non-crystalline In–Ga–Zn oxide with [In]:[Ga]:[Zn] = 3:2:1, O atom (bonded to 3 In; 3.57 Å from the defect) at an O vacancy holding two H (charge +2; as one H on metal and a hydroxyl; the missing O was bonded to 2 In, 1 Ga and 1 Zn; nearest metals Ga at 1.9 Å, Zn at 2.4 Å, In at 2.7 Å, In at 3.0 Å and In at 3.7 Å)
functional: HSE06 on r²SCAN geometries
remark: such values missed their lab check; a learned potential made the glass
quadrupole coupling C_Q of ¹⁷O: 4.79 MHz

amorphous In-Ga-Zn oxide (In:Ga:Zn = 4:2:3), O atom (bonded to 1 In, 1 Ga and 2 Zn; 3.97 Å from the defect) at interstitial H (charge -1; as a hydroxyl; nearest metals Zn at 2.4 Å, Zn at 2.4 Å, Ga at 2.5 Å, Zn at 2.6 Å and Ga at 2.8 Å)
functional: LAK on r²SCAN geometries
remark: such values missed their lab check; a learned potential made the glass; it may ionize in a larger cell; metals trap two of the electrons, and in HSE06 such forms are almost never as stable as charge +1
quadrupole coupling C_Q of ¹⁷O: -2.52 MHz

non-crystalline In–Ga–Zn oxide with [In]:[Ga]:[Zn] = 3:1:2, O atom (neighbours In at 2.10 Å (which has 5 O), In at 2.18 Å (6 O), In at 2.25 Å (5 O), In at 2.32 Å (5 O); 1.45 Å from the defect) at an O vacancy holding one H (charge -1; as H on metal; the missing O was bonded to 3 In and 1 Zn; nearest metals Zn at 1.7 Å, In at 2.1 Å, In at 2.4 Å, In at 2.5 Å and In at 3.5 Å)
functional: LAK on r²SCAN geometries
remark: such values missed their lab check; a learned potential made the glass; it may ionize in a larger cell; metals trap two of the electrons, and in HSE06 such forms are almost never as stable as charge +1; the sign means little, as η is near 1
quadrupole coupling C_Q of ¹⁷O: -2.83 MHz
field-gradient asymmetry η: 0.91

non-crystalline Ga-Zn oxide of metal composition Ga:Zn = 1:5, O atom (bonded to 1 Ga and 3 Zn at 1.93 to 2.13 Å), quenched sample no. 2, free of defects
functional: r2SCAN meta-GGA
remark: such values missed their lab check; a learned potential made the glass
quadrupole coupling C_Q of ¹⁷O: -3.22 MHz
field-gradient asymmetry η: 0.50

non-crystalline In-Zn oxide of metal composition In:Zn = 1:5, O atom (bonded to 1 In and 3 Zn; to 4 Zn without the defect; 3.87 Å from the defect) at interstitial H (charge -1; as a hydroxyl; nearest metals In at 2.3 Å, Zn at 2.4 Å, Zn at 2.5 Å, Zn at 2.5 Å and Zn at 2.6 Å)
functional: HSE06 on r²SCAN geometries
remark: such values missed their lab check; a learned potential made the glass; metals trap two of the electrons, and in HSE06 such forms are almost never as stable as charge +1
quadrupole coupling C_Q of ¹⁷O: -1.84 MHz

a-InGaZnO4 obtained at a quenching rate of 3 K ps⁻¹, O atom (bonded to 2 In and 2 Zn; 3.32 Å from the defect) at an O vacancy (charge 0; the missing O was bonded to 2 In, 1 Ga and 1 Zn; nearest metals Zn at 1.5 Å, In at 1.9 Å, Ga at 2.1 Å, In at 3.0 Å and Ga at 3.6 Å)
functional: r2SCAN meta-GGA
remark: such values missed their lab check; a learned potential made the glass; includes a lasting rearrangement of the glass
quadrupole coupling C_Q of ¹⁷O: 2.90 MHz
field-gradient asymmetry η: 0.77

amorphous In-Zn oxide (In:Zn = 1:1), O atom (bonded to 4 In; 3.28 Å from the defect) at an O vacancy (charge +2; the missing O was bonded to 3 In and 1 Zn; nearest metals In at 2.1 Å, Zn at 2.5 Å, In at 2.6 Å, In at 2.6 Å and In at 3.5 Å)
functional: r2SCAN meta-GGA
remark: such values missed their lab check; a learned potential made the glass; includes a lasting rearrangement of the glass
quadrupole coupling C_Q of ¹⁷O: -2.45 MHz
field-gradient asymmetry η: 0.33

amorphous In-Ga-Zn oxide (In:Ga:Zn = 1:1:2), O atom (bonded to 1 Ga and 3 Zn; 3.65 Å from the defect) at an O vacancy holding two H (charge +2; as one H on metal and a hydroxyl; the missing O was bonded to 2 In and 2 Zn; nearest metals In at 2.0 Å, Zn at 2.5 Å, In at 2.8 Å, Zn at 3.1 Å and Zn at 3.5 Å)
functional: LAK on r²SCAN geometries
remark: such values missed their lab check; a learned potential made the glass
quadrupole coupling C_Q of ¹⁷O: -3.42 MHz

amorphous In-Ga-Zn oxide (In:Ga:Zn = 1:4:1), O atom (bonded to 1 In and 2 Ga; 2.76 Å from the defect) at an O vacancy holding two H (charge +2; as one H on metal and a hydroxyl; the missing O was bonded to 1 In and 2 Ga; nearest metals Ga at 1.6 Å, Ga at 2.0 Å, In at 2.6 Å, Ga at 3.2 Å and Ga at 3.3 Å)
functional: LAK on r²SCAN geometries
remark: such values missed their lab check; a learned potential made the glass
quadrupole coupling C_Q of ¹⁷O: 4.76 MHz

non-crystalline In-Zn oxide of metal composition In:Zn = 1:2, O atom (bonded to 4 Zn at 1.89 to 2.03 Å), quenched sample no. 2, free of defects
functional: r²SCAN with semicore states
remark: such values missed their lab check; a learned potential made the glass
quadrupole coupling C_Q of ¹⁷O: 1.08 MHz

non-crystalline In-Zn oxide of metal composition In:Zn = 1:3, O atom (bonded to 1 In and 3 Zn at 1.93 to 2.12 Å), quenched sample no. 4, free of defects
functional: HSE06 on r²SCAN geometries
remark: such values missed their lab check; a learned potential made the glass
quadrupole coupling C_Q of ¹⁷O: -1.97 MHz

non-crystalline In-Ga oxide of metal composition In:Ga = 1:1, O atom (neighbours Ga at 2.02 Å (which has 5 O), In at 2.17 Å (5 O), In at 2.19 Å (6 O), Ga at 2.27 Å (4 O); 2.37 Å from the defect) at an O vacancy (charge 0; the missing O was bonded to 3 In and 1 Ga; nearest metals Ga at 1.8 Å, In at 1.8 Å, In at 2.2 Å, In at 2.5 Å and Ga at 3.3 Å)
functional: LAK on r²SCAN geometries
remark: such values missed their lab check; a learned potential made the glass
quadrupole coupling C_Q of ¹⁷O: 2.20 MHz
field-gradient asymmetry η: 0.77